compound; space group; system; method; remark; result; experiment
tantalum zirconium nitride Ta2ZrN3; #187; -; revPBE; -; DOS near EF (about ±0.4 eV) 0.369 states/eV per atom; -
Heusler Ni2MgSn; -; (110) facet, 12.9 Å thick; PBEsol; -; work function Φ 4.19 eV; -
AlGa2B3N6; #8; -; r2SCAN; -; "length of lattice vector a 4.985 Å; lattice parameter b 8.633 Å; c 5.015 Å; ρ 4.613 g cm⁻³; average nearest-neighbor distance 1.646 Å; β (conventional cell) 109.3 deg"; -
Mo-Cu-Al compound Mo2CuAl5; #123; neutral B interstitial (B_i), 32-atom cell, μi = μi(pure element); PET-MAD-S 1.6 (machine-learned potential); -; ΔEf 0.92 eV; -
Mg3ZnSe4; P-43m; -; PBEsol; -; calculated band gap 2.08 eV; -
indium aluminum nitride InAl2N3; #156; -; r2SCAN; -; cell volume per atom 12.1 Å^3/atom; -
tin molybdenum sulfide SnMoS4; #187; Sc replacing Sn (Sc_Sn), (0001)-oriented, in-plane biaxial strain of -2%, 1 of 4 sites doped; vdW-DF-cx; doubtful: it includes the strain energy of another functional's geometry; substitutional energy -4.41 eV; -
Mg2CdZnO4; P4/mmm; Cu substituting for Mg, 1 in 8; PBE; -; substitutional energy 4.82 eV; -
Ni3Pt5GeSi7; #6; -; PET-OMat-S (machine-learned potential); -; cell volume per atom 14.4 Å^3/atom; -
In2NAs; #160; O replacing N (O_N), at a (0001) biaxial strain of -2% (ordered structure's axes), site fraction 1/7; PBEsol; -; DOS near EF (about ±0.4 eV) 0.252 states/eV per atom; -
wurtzite aluminium nitride; -; (11-20) facet, 4.7 Å thick; HSE06@PBE; -; calculated band gap 3.24 eV; bulk AlN (wurtzite, P63mc): band gap 6.2 eV (300 K, direct)
Ru-Cu-Al compound RuCuAl2; #65; neutral Ru-on-Cu antisite defect (Ru_Cu) (next to 8 Al, 3 Cu and 3 Ru), 32-atom cell, μi = μi(pure element); PET-OMAD-S (machine-learned potential); -; ΔEf -0.68 eV; -
CoAl; P63/mmc; In substituting for Al, 25% In; r2SCAN; -; "DOS near EF (about ±0.4 eV) 0.582 states/eV per atom; spin polarization P close to the Fermi level -49.76 %; total spin magnetic moment of the cell 4.159 μ_B; maximum local spin moment 1.371 μ_B"; -
orthorhombic TiNiSi; -; (001) facet, 10.4 Å thick; PBEsol; -; surface energy σ 2.93 J/m²; -
ordered Zr0.5Ti0.5S2; #59; Fe replacing Ti (Fe_Ti), substituted fraction x = 1/4; PBE; -; calculated gap between the highest occupied and lowest unoccupied levels 0.178 eV; -
Al-Cu compound Al2Cu; -; (100)-oriented slab, thickness: approx. 13 Å; PBE; -; work function Φ 4.24 eV; -
cubic stannous telluride; -; (001) facet, 9.6 Å thick; PBEsol; -; calculated band gap 0.32 eV; bulk SnTe (NaCl type, Fm-3m): band gap 0.18 eV (300 K)
ordered In0.5Ga0.5N; #166; (010) facet, 7.9 Å thick; r2SCAN; -; surface energy σ 1.79 J/m²; -
In4Ga2TeSe5; -; atomically thin sheet; r2SCAN; -; ionization energy 5.72 eV; -
PdNi2; P-3m1; -; EAM (force field); -; cell volume per atom 12.5 Å^3/atom; -
ordered Cd0.5Hg0.5Te; #115; -; r2SCAN; -; "largest normal-mode wavenumber at the simulation cell's Brillouin-zone center 144.2 1/cm; mixing energy relative to CdTe and HgTe in the F-43m structure 5.098 meV per atom"; -
ordered In0.25Ga0.5Al0.25As; #115; neutral In vacancy (V_In), periodic cell with 64 atoms; r2SCAN; -; "average outward relaxation of the first-neighbor shell around the defect -0.329 Å; maximum atomic displacement in the host lattice 0.369 Å"; -
B3N2P; #156; (11-20) facet, 5.5 Å thick; PET-OMat-S (machine-learned potential); -; surface energy σ -0.18 J/m²; -
MoN; P63/mmc; (10-10) surface, 7.4 Å film; r2SCAN; doubtful: it includes the strain energy of another functional's geometry; surface energy σ 2.29 J/m²; -
MoWS3Se; P3m1; neutral Mo vacancy (next to 3 S and 3 Se), 36-atom cell, from the pure elements; LDA; doubtful: it includes the strain energy of another functional's geometry; ΔEf 5.95 eV; -
ordered ZnS0.4Se0.4Te0.2; #44; (100) facet, 8.0 Å thick; PBEsol; -; calculated smallest direct gap 1.526 eV; -
TaSi4C5; #156; neutral C vacancy (V_C) (site 1 of 5), 40-atom cell, μi = μi(pure element); PET-MAD-S 1.6 (machine-learned potential); -; ΔEf 1.19 eV; -
zirconium tin sulfide ZrSn2S6; #12; -; LDA; doubtful: the gap is so narrow that the bands may be inverted; harmonic average of the effective mass of holes over crystal directions 0.397 m_e; -
ordered W0.5Mo0.5N; #25; Bi replacing W (Bi_W), substituted fraction x = 1/8; PET-OMAD-S (machine-learned potential); -; substitutional energy 4.03 eV; -
Hf3Ge2; P4/mbm; -; PBE; -; DOS near EF (about ±0.2 eV) 0.646 states/eV per atom; -
ZnAl2Se2Te2; #5; -; MACE-MPA-0 (machine-learned potential); -; bulk modulus B0 38 GPa; -
diamond-cubic germanium; #227; (111) facet, film thickness: 6.7 Å, termination: H; PBEsol; doubtful: it includes the strain energy of another functional's geometry; γ (relative to bulk and molecular H2) 0.266 J/m²; -